Computed values

- InGaZnO4 (amorphous), In atom (bonded to 5 O; 3.79 Å from the defect) at an O vacancy holding one H (charge +1; as H on metal; the missing O was bonded to 1 In, 1 Ga and 1 Zn; nearest metals In at 1.9 Å, Ga at 2.3 Å, Zn at 2.4 Å, In at 2.8 Å and In at 3.4 Å): DFT-r2SCAN (remark: such values missed their lab check, which had only other elements; a learned potential made the glass) C_Q(¹¹⁵In) -146 MHz, asymmetry parameter η of the electric field gradient tensor 0.83